- hexagonal close-packed lutetium, +0.75% uniaxial strain along [11-20]: SevenNet-l3i5 (machine-learned potential) lowest optical phonon frequency at Γ (imaginary shown as negative) 56.66 cm-1
- VSe2 in P63mc: rev-vdW-DF2+SOC N(E) within ~0.4 eV of EF 0.531 states/eV per atom, largest local spin magnetic moment μ_spin 0.813 Bohr magnetons, maximum absolute m_orb over all atomic sites 0.003 Bohr magnetons